Simulation summary

Pt4Ag2InGa (P4/mmm, tetragonal), (001)-plane biaxial strain: -1%; PET-MAD-S 1.6 (machine-learned potential); energy relative to the unstrained cell: 1.859 meV/atom; mean in-plane stress, positive in tension: -1.889 GPa
AlNi (C2/m, monoclinic), +3% biaxial (001) strain at constant perpendicular cell length; DFT-PBEsol; calculated band gap: 0.0 eV [experiment: unstrained AlNi (CsCl structure, Pm-3m): band gap 0 eV (metallic, no gap)]
LiPt4Ni2Pd2 (Imm2, orthorhombic); DFT-HSE06; volume: 14 Å³ per atom
TaCo3 (P63/mmc); DFT-r2SCAN; density: 12.72 g/cm³; mean distance to the nearest neighbour: 2.456 Å; lattice constant a: 5.117 Å; lattice constant c: 4.117 Å; shortest distance from Co to another atom: 2.421 Å [experiment: TaCo3 (α, Cu3Au type, Pm-3m): density 12.25 g/cm³ (X-ray density, metastable phase, X-ray diffraction)]
AlTa3C4 (C2/m, monoclinic); MACE-MPA-0 (machine-learned potential); bulk modulus: 325 GPa
MnNi5Al (P4/mmm, tetragonal); PBEsol+DMFT (remark: not the ground state); largest lasting moment of a d shell in the paramagnet: 3.068 μB; largest instantaneous moment of a d shell: 3.349 μB
PNO2F6 (C2/m, monoclinic); QSGW; calculated smallest direct gap: 11.47 eV
WCoNi2 (I4/mmm, tetragonal); DFT-PBEsol; formation energy: -0.1 eV per atom
Ta2NbSnSe8 (Pmm2); rev-vdW-DF2; density of states within about 0.4 eV of the Fermi level: 0.630 states/eV per atom
CuAlC4N4 (P-43m, cubic); LAK; mean electron effective mass: 2.59 electron masses
C4H5IN2O (P-1, triclinic); N12; calculated band gap: 3.4 eV
Ti4AlGaC2 (P-6m2, hexagonal); DFT-r2SCAN; density: 4.709 g/cm³; mean distance to the nearest neighbour: 2.294 Å; lattice constant a: 3.064 Å; lattice constant c: 13.54 Å; mean distance from the Ga site to its 12 nearest neighbours: 2.944 Å
Zr2PdSi2 (Immm, orthorhombic), at p = 1.5 GPa; DFT-r2SCAN; lattice constant a: 3.799 Å; lattice constant b: 5.391 Å; lattice constant c: 8.222 Å; density: 6.805 g/cm³; mean distance to the nearest neighbour: 2.549 Å; shortest distance from Pd to its first shell of neighbours: 2.429 Å
CoAgCu3 (R3m, rhombohedral), (0001)-plane biaxial strain: -2%; BEEF-vdW; density of states within about 0.2 eV of the Fermi level: 0.534 states/eV per atom; spin polarisation near the Fermi level: -45.15 %; largest spin moment on one atom: 1.712 μB; energy relative to the unstrained cell: 9.618 meV/atom; mean in-plane stress, positive in tension: -5.915 GPa
Fe3AlN4 (R3m, rhombohedral), (0001)-plane biaxial strain: +1.2%; DFT-PBEsol; calculated band gap: 0.0 eV
Se (selenium) (C2/c, monoclinic); r2SCAN+D3(BJ); density: 4.465 g/cm³; mean distance to the nearest neighbour: 2.348 Å; lattice constant a: 20.30 Å; lattice constant b: 10.27 Å; lattice constant c: 9.149 Å; β of the conventional cell: 99.95 ° [experiment: Se (hexagonal, P3121): density 4.8 g/cm³ (300 K)]
Li5AgCu (Imm2); MACE-MPA-0 (machine-learned potential); formation energy: -0.1 eV per atom
CsSrBi (P4/nmm, tetragonal), at p = 1 GPa; HSEsol (remark: doubtful); hole mass (harmonic mean over directions): 0.945 m_e
alpha-cristobalite germanium dioxide (P4_12_12, tetragonal), (100)-plane biaxial strain: +2.4%; DFT-HSE06; lattice constant c: 7.391 Å; density: 3.547 g/cm³; mean distance to the nearest neighbour: 1.735 Å; shortest distance from Ge to its first shell of neighbours: 1.734 Å; longest distance from Ge to its first shell of neighbours: 1.739 Å; strain normal to the (100) plane: -0.332 % [experiment: unstrained GeO2 (phase not stated): density 4.28 g/cm³; unstrained GeO2 (α-cristobalite type, P41212): a = 4.99, c = 7.06 Å]
TiRu4In (F-43m, cubic); DFT-r2SCAN; density of states within about 0.2 eV of the Fermi level: 1.056 states/eV per atom; shear modulus (Hill average): 54.56 GPa; Young's modulus (Hill average): 151.5 GPa; elastic constant C11: 280.4 GPa; elastic constant C12: 199.4 GPa; elastic constant C44: 66.59 GPa
Ag2Se (silver selenide) (Pn-3m, cubic); DFT-HSE06; Poisson's ratio (Hill average): 0.484; longitudinal speed of sound in a polycrystal: 2.659 km/s; transverse speed of sound in a polycrystal: 0.468 km/s; elastic Debye temperature: 50.81 K [experiment: Ag2Se (P212121): Debye temperature 141 K (298 K)]
MnNi5Ga2 (I4/mmm); DFT-r2SCAN (remark: not the ground state); net magnetic moment: 0.7 μB per atom
CuS (copper(II) sulfide) (P3m1, trigonal); DFT-HSE06; calculated band gap: 0.0 eV
FeNi4Zn3 (P4/mmm, tetragonal), +2% biaxial (001) strain at constant perpendicular cell length; PBEsol+DMFT; largest lasting moment of a d shell in the paramagnet: 2.417 μB; largest instantaneous moment of a d shell: 2.685 μB
C5H12Cl2N4OZn (P-1, triclinic), at p = 6 GPa; HSE06+D3(BJ) (remark: doubtful); hole mass (harmonic mean over directions): 4.564 m_e
CoNiSi2 (P2_1/m, monoclinic); DFT-PBEsol; volume: 11 Å³ per atom
MgCd3Te4 (I-42m), -1.5% biaxial strain in the (110) plane; DFT-r2SCAN; volume: 34 Å³ per atom
Hf5Zn (P4/mmm, tetragonal); MS-PBEl; density of states within about 0.2 eV of the Fermi level: 1.145 states/eV per atom
Ti5TaRu6 (Cmmm, orthorhombic), (100)-plane biaxial strain: -1%; PET-OMat-S (machine-learned potential); volume: 15 Å³ per atom
BaBi2HfO6 (R3), +2.25% shear strain between [0001] and [1-100]; DD-r2SCANH; calculated band gap: 4.5 eV
AuPd3 (Cmmm, orthorhombic); PET-OMat-S (machine-learned potential); formation energy: -0.1 eV per atom
Ba2AgAuTe2F2 (P-4m2); DFT-r2SCAN; mean electron effective mass: 0.30 electron masses